[ωB97X-D3(BJ)] gas-phase reaction SiCl(CH3)3 + Si(OH)(CH3)(OSiH3)2 → Si(CH3)(OSiH3)2(OSi(CH3)3) + HCl, second reactant: a molecular model of a silanol beside a methyl; surface modeled: a low-k organosilicate: new Si–O bond length in the first product = 1.66 angstrom, first-product Mayer bond order for the newly created Si–O bond = 1.05, Hirshfeld charge of the reaction-site Si atom in the first product = 0.46 e, H-Cl bond length in the second product (bond formed by the reaction) = 1.28 angstrom, MBO of the newly formed H–Cl bond in product 2 = 0.99
[B3LYP-D4/C-PCM] second transition state in the aqueous cleavage of the Si-O bond of SiF2-O in the ring SiF2O(SiH2O)4 (a cluster model of SiO2) by OH⁻, 3 further explicit waters, etchant at 1 mol/L, associative path; at this point: Si-O breaks: length of the Si–O bond to the leaving group = 2.747 angstrom, modulus of the imaginary frequency ωi = 73 cm^-1
[B3LYP-D4/C-PCM] second transition state in the aqueous cleavage of the Si-O bond of Si(OH)2F-OSiH3 (a cluster model of SiO2) by water (helped by NH4⁺), 3 further explicit waters, etchant at 1 mol/L, associative path; at this point: H transfer: length of the Si–O bond to the leaving group = 1.659 angstrom, modulus of the imaginary frequency ωi = 517 cm^-1
[B3LYP-D4/C-PCM] first intermediate in the aqueous cleavage of the Si-O bond of Si(NHSiH3)(OSiH3)(OH)-OSiH3 (a cluster model of silicon oxynitride) by water (helped by H3PO4), 3 further explicit waters, etchant at 1 mol/L, associative path; at this point: adduct: length of the Si–O bond to the leaving group = 1.638 angstrom
[B3LYP-D4/C-PCM] second transition state in the aqueous cleavage of the Si-O bond of Si(OH)2-O in the ring Si(OH)2O(SiH2O)3 (a cluster model of SiO2) by HF, 3 further explicit waters, etchant at 1 mol/L, associative path; at this point: H transfer: length of the Si–O bond to the leaving group = 1.870 angstrom, modulus of the imaginary frequency ωi = 550 cm^-1
[B3LYP-D4/C-PCM] TS3 (Si(OSiH3)F2-OSiH3 + HF, Si–O cleavage path, SiO2 cluster model, aq.), 2 further explicit waters, etchant at 1 mol/L, associative path; at this point: Si-O breaks: length of the Si–O bond to the leaving group = 2.255 angstrom, modulus of the imaginary frequency ωi = 152 cm^-1
[B3LYP-D4/C-PCM] aqueous Si(OH)2-O in the ring Si(OH)2O(SiH2O)2, starting species, no attack yet on the dash-marked bond: length of the Si–O bond to the leaving group = 1.639 angstrom
[ωB97X-D3(BJ)] gaseous SiOI2, name: diiodooxosilicon: interatomic distance d(Si-O) = 1.510 angstrom, central atom–ligand distance d(Si–I) = 2.371 angstrom, θ_I-Si-I = 111 °, I–Si–O interatomic angle = 125 °
[B3LYP-D4/C-PCM] first intermediate in the aqueous cleavage of the Si-O bond of Si(OH)2-O in the ring Si(OH)2O(Si(OH)2O)2 (a cluster model of strained SiO2) by HF with H3O⁺, 3 further explicit waters, etchant at 1 mol/L, its parts already together, associative path; at this point: adduct: length of the Si–O bond to the leaving group = 1.677 angstrom, new Si–F bond length = 1.710 angstrom, angle between the newly bound group and the leaving group at the reaction center = 91 °
[B3LYP-D4/C-PCM] second transition state for Si–O bond cleavage in Si(OH)F2-OSiH3 (SiO2 cluster model) by NH3 in aqueous solution, 3 further explicit waters, etchant at 1 mol/L, associative path; at this point: Si-O forms: length of the Si–O bond to the leaving group = 1.691 angstrom, modulus of the imaginary frequency ωi = 84 cm^-1, bond-forming Si–O distance = 2.783 angstrom, ∠(forming bond, bond to LG) = 79 °
[B3LYP-D4/C-PCM] first transition state in the aqueous cleavage of the Si-O bond of Si-OH at a corner of the cube Si8O12, whose other corners bear H (a cluster model of SiO2) by HF, 3 further explicit waters, etchant at 1 mol/L, associative path; at this point: Si-F forms and H transfer: length of the Si–O bond to the leaving group = 1.684 angstrom, modulus of the imaginary frequency ωi = 130 cm^-1, bond-forming Si–F distance = 2.239 angstrom, ∠(forming bond, bond to LG) = 178 °
[B3LYP-D4/C-PCM] first transition state in the aqueous cleavage of the Si-O bond of Si(NH2)(OH)2-OSiH3 (a cluster model of silicon oxynitride) by HF2⁻, 3 further explicit waters, etchant at 1 mol/L, associative path; at this point: Si-F forms: length of the Si–O bond to the leaving group = 1.640 angstrom, modulus of the imaginary frequency ωi = 176 cm^-1, bond-forming Si–F distance = 2.312 angstrom, ∠(forming bond, bond to LG) = 172 °
[B3LYP-D4/C-PCM] second intermediate state on the reaction path for Si–O bond rupture by NH3 in water-solvated Si(OSiH3)F2-OSiH3 (cluster model for SiO2), 3 further explicit waters, etchant at 1 mol/L, associative path; at this point: adduct: length of the Si–O bond to the leaving group = 1.731 angstrom, new Si–N bond length = 1.943 angstrom, angle between the newly bound group and the leaving group at the reaction center = 175 °
[B3LYP-D4/C-PCM] first intermediate in the aqueous cleavage of the Si-O bond of SiF3-OSiH3 (a cluster model of SiO2) by water (helped by H3PO4), 3 further explicit waters, etchant at 1 mol/L, associative path; at this point: adduct: length of the Si–O bond to the leaving group = 1.667 angstrom
[B3LYP-D4/C-PCM] the intermediate in the aqueous cleavage of the Si-O bond of SiH(OSiH3)2-OSiH3 (a cluster model of hydrogen silsesquioxane) by OH⁻, 3 further explicit waters, etchant at 1 mol/L, associative path; at this point: adduct: length of the Si–O bond to the leaving group = 1.783 angstrom
[B3LYP-D4/C-PCM] second transition state in the aqueous cleavage of the Si-O bond of Si(CH3)(OH)2-OSi(OH)3 (a cluster model of a low-k organosilicate) by H3PO4, 3 further explicit waters, etchant at 1 mol/L, associative path; at this point: Si-O breaks and H transfer: length of the Si–O bond to the leaving group = 1.874 angstrom, modulus of the imaginary frequency ωi = 382 cm^-1
[B3LYP-D4/C-PCM] second intermediate in the aqueous cleavage of the Si-O bond of SiF3-OSiH3 (a cluster model of SiO2) by HF with H3O⁺, 3 further explicit waters, etchant at 1 mol/L, its parts already together, associative path; at this point: adduct: length of the Si–O bond to the leaving group = 1.863 angstrom
[B3LYP-D4/C-PCM] 2nd TS for Si-O cleavage with NH2O⁻(aq) as the etching species and the Si(OSiH3)2(OH)-OSiH3 cluster standing in for SiO2, 3 further explicit waters, etchant at 1 mol/L, associative path; at this point: Si-O forms: length of the Si–O bond to the leaving group = 1.709 angstrom, modulus of the imaginary frequency ωi = 98 cm^-1, bond-forming Si–O distance = 2.565 angstrom, ∠(forming bond, bond to LG) = 176 °
[B3LYP-D4/C-PCM] intermediate in the aqueous cleavage of the Si-O bond of Si(OH)2F-OSiH3 (a cluster model of SiO2) by OH⁻ with N(CH3)4⁺, 3 further explicit waters, etchant at 1 mol/L, its parts already together, associative path; at this point: adduct: length of the Si–O bond to the leaving group = 1.740 angstrom
[B3LYP-D4/C-PCM] second transition state in the aqueous cleavage of the Si-O bond of Si(OH)2F-OSiH3 (a cluster model of SiO2) by water (helped by H2PO4⁻), 3 further explicit waters, etchant at 1 mol/L, associative path; at this point: H transfer: length of the Si–O bond to the leaving group = 1.663 angstrom, modulus of the imaginary frequency ωi = 586 cm^-1
[B3LYP-D4/C-PCM] the second transition state in the aqueous cleavage of the Si-O bond of Si(OH)2(O⁻)-OSiH3 (a cluster model of SiO2 in an alkali) by water, 3 further explicit waters, in pure water, associative path; at this point: Si-O breaks: length of the Si–O bond to the leaving group = 2.218 angstrom, modulus of the imaginary frequency ωi = 182 cm^-1
[B3LYP-D4/C-PCM] second transition state in the aqueous cleavage of the Si-O bond of Si(OH)2F-OSiH3 (a cluster model of SiO2) by acid hydrolysis with H3O⁺, 6 further explicit waters, etchant at 1 mol/L, associative path; at this point: H transfer: length of the Si–O bond to the leaving group = 1.751 angstrom, modulus of the imaginary frequency ωi = 492 cm^-1
[B3LYP-D4/C-PCM] first TS of the aqueous Si(OSiH3)2(OH)-OSiH3 + NH3 reaction (Si-O bond breaking, cluster model of SiO2), 3 further explicit waters, etchant at 1 mol/L, associative path; at this point: Si-N forms: length of the Si–O bond to the leaving group = 1.633 angstrom, modulus of the imaginary frequency ωi = 143 cm^-1, bond-forming Si–N distance = 2.514 angstrom, ∠(forming bond, bond to LG) = 83 °
[B3LYP-D4/C-PCM] first transition structure for H3O⁺-assisted scission of the Si-O bond of Si(OSiH3)(OH)2-OSiH3, a molecular model of SiO2, by H3PO4 in water, 3 further explicit waters, etchant at 1 mol/L, its parts already together, associative path; at this point: Si-O forms: length of the Si–O bond to the leaving group = 1.654 angstrom, modulus of the imaginary frequency ωi = 106 cm^-1, bond-forming Si–O distance = 2.267 angstrom, ∠(forming bond, bond to LG) = 83 °
[B3LYP-D4/C-PCM] SiO2 cluster model Si(OH)2F-OSiH3 at the first transition state of its H2SO4-facilitated Si–O hydrolysis in water, 3 further explicit waters, etchant at 1 mol/L, its parts already together, associative path; at this point: Si-O forms: length of the Si–O bond to the leaving group = 1.616 angstrom, modulus of the imaginary frequency ωi = 140 cm^-1, bond-forming Si–O distance = 2.327 angstrom, ∠(forming bond, bond to LG) = 80 °
[B3LYP-D4/C-PCM] transition state in the aqueous cleavage of the Si-O bond of Si(OSiH3)3-OH (a cluster model of SiO2) by HCl, 3 further explicit waters, etchant at 1 mol/L, its parts already together, direct path with no adduct; at this point: Si-Cl forms, Si-O breaks and 2 H transfers: length of the Si–O bond to the leaving group = 2.355 angstrom, modulus of the imaginary frequency ωi = 148 cm^-1, bond-forming Si–Cl distance = 2.179 angstrom, ∠(forming bond, bond to LG) = 179 °
[B3LYP-D4/C-PCM] transition state in the aqueous cleavage of the Si-O bond of Si(CH3)3-OSi(OH)3 (a cluster model of a silylated oxide or low-k film) by water (helped by H2PO4⁻), 3 further explicit waters, etchant at 1 mol/L, direct path with no adduct; at this point: Si-O forms, Si-O breaks and 4 H transfers: length of the Si–O bond to the leaving group = 2.369 angstrom, modulus of the imaginary frequency ωi = 75 cm^-1, bond-forming Si–O distance = 1.892 angstrom, ∠(forming bond, bond to LG) = 176 °
[B3LYP-D4/C-PCM] third transition state in the aqueous cleavage of the Si-O bond of Si(NH2)3-OSiH3 (a cluster model of silicon oxynitride) by water (helped by H3PO4), 3 further explicit waters, etchant at 1 mol/L, associative path; at this point: 2 H transfers: length of the Si–O bond to the leaving group = 1.699 angstrom, modulus of the imaginary frequency ωi = 442 cm^-1
[PBE0-D3(BJ)] gaseous Si(OMe)3(OEt): Si-O bond length (central atom to ligand) = 1.623 angstrom, IAO charge on the central Si = 1.82 e, atoms-in-molecules (AIM) charge of the central Si atom = 3.27 e
[B3LYP-D4/C-PCM] the second transition state in the aqueous cleavage of the Si-O bond of Si(OH)2F-OSiH3 (a cluster model of SiO2) by water (helped by acetic acid), 3 further explicit waters, etchant at 1 mol/L, associative path; at this point: 2 H transfers: length of the Si–O bond to the leaving group = 1.658 angstrom, modulus of the imaginary frequency ωi = 688 cm^-1
[B3LYP-D4/C-PCM] first intermediate in the aqueous cleavage of the Si-O bond of SiF3-OAs(OH)2 (a cluster model of arsenic-doped oxide) by water, 3 further explicit waters, in pure water, associative path; at this point: adduct: length of the Si–O bond to the leaving group = 1.633 angstrom
[B3LYP-D4/C-PCM] the second transition state in the aqueous cleavage of the Si-O bond of Si(OH)2-O in the ring Si(OH)2O(SiH2O)2 (a cluster model of strained SiO2) by OH⁻, 3 further explicit waters, etchant at 1 mol/L, associative path; at this point: Si-O breaks: length of the Si–O bond to the leaving group = 2.248 angstrom, modulus of the imaginary frequency ωi = 205 cm^-1